AgCuGa2Te2Se2 in C2 was studied in r²SCAN+rVV10, where its magnetic moment per atom equals 0.00 μB per atom.
Within r²SCAN+rVV10, 3R-TaS2 in R3m (remark: the magnetic order is undecided) is found to have a maximum magnetic moment on an individual atom of 0.31 Bohr magnetons and a magnitude of the spin polarization at the Fermi level of 55 %.
The (001) surface plane of V8N in P4_2/mnm was studied in r2SCAN meta-GGA, where its WF equals 3.66 eV.
Within r2SCAN meta-GGA, the (001) surface of Ca4Au5Ge3 in Cm is found to have a surface energy γ of 0.70 J/m^2.
Within r2SCAN meta-GGA, barytocalcite BaCa(CO3)2 is found to have a density of 3.70 g cm⁻³, an energy above the lowest-energy combination of other phases of -3 meV per atom and a cohesive energy per atom of 6.06 eV per atom. Experiment gives BaCa(CO3)2 (P21/m) a density of 3.71 g/cm³ (barytocalcite).
Within HSE06 hybrid DFT, SrSmCoO4 in I4mm (remark: 4f moments left out) is found to have a magnetic moment per atom of 0.00 μB per atom.
Chevrel-phase Mo3Te4 was studied in r2SCAN meta-GGA, where its ΔH_f equals -0.31 eV per atom.
Within DFT (PBEsol), cubic perovskite BaMoO3 in Pm-3m is found to have a magnetic moment per atom of 0.00 μB per atom.
Within optB86b-vdW, NaAuIn2 in Cmcm is found to have a ΔH_f of -0.30 eV per atom.
Within r²SCAN+rVV10, La5Si2Bi2 in Cmce is found to have a maximum magnetic moment on an individual atom of 0.46 Bohr magnetons, a J_s of 0.09 T and a magnitude of the spin polarization at the Fermi level of 8 %.
Within r2SCAN meta-GGA, Ta2Mo2C3 in R-3m is found to have a density of 11.86 g cm⁻³, an energy above the lowest-energy combination of other phases of 18 meV per atom, a cohesive energy per atom of 7.58 eV per atom and a N(E_F) of 0.30 per eV per atom.
CuCd2AlS4 in I-4 was studied in r2SCAN meta-GGA, where its phonon thermal conductivity κ_ph in the direction where it is highest, from the Boltzmann equation with r2SCAN at room temperature equals 5.64 W/m-K.
Sc2Ga2S in R-3m was studied in r2SCAN meta-GGA, where its magnetic moment per atom equals 0.00 μB per atom.
Within HSE06+TS (on r²SCAN+rVV10's structures), HfSe3 in P2_1/m (scheme: MBD-FI, parts: layers) is found to have a HSE06 exfoliation energy E_exf with TS dispersion correction of 24.7 meV Å⁻².
Within r2SCAN meta-GGA, BaBeSiO4 in Cm is found to have a modulus of elasticity in shear of 34 GPa and a tensile modulus of 91 GPa.
RbPt2S3 in R-3m was studied in HSE06 hybrid DFT, where its magnetic moment per atom equals 0.00 μB per atom.